Mg3Te2Se (Cc)
functional: AMSET without the carriers' screening of phonons (r2SCAN's bands fitted to HSE06's, with spin-orbit coupling)
relative contribution of polar optical phonons to hole scattering in the pure crystal at 600 K: 87 %
p-type power factor anisotropy at 600 K (AMSET, best-axis peak over worst-axis value at the same doping): 2.5
peak thermoelectric power factor (PF) for holes along the most favorable axis calculated with AMSET at 600 K: 7.0 μW/(cm K²)
AMSET electrical conductivity at 600 K for a hole concentration of 10¹⁹ cm⁻³: 5 S/cm
AMSET carrier mobility at a p-type doping level of 10¹⁹ cm⁻³ and T = 600 K: 3 cm²/Vs

S2 Sb1 (C2/m)
functional: AMSET without the carriers' screening of phonons (r2SCAN's bands fitted to HSE06's, with spin-orbit coupling)
relative contribution of polar optical phonons to hole scattering in the pure crystal at 600 K: 97 %
p-type power factor anisotropy at 600 K (AMSET, best-axis peak over worst-axis value at the same doping): 10.5
peak thermoelectric power factor (PF) for holes along the most favorable axis calculated with AMSET at 600 K: 17.1 μW/(cm K²)
AMSET electrical conductivity at 600 K for a hole concentration of 10¹⁹ cm⁻³: 22 S/cm
AMSET carrier mobility at a p-type doping level of 10¹⁹ cm⁻³ and T = 600 K: 14 cm²/Vs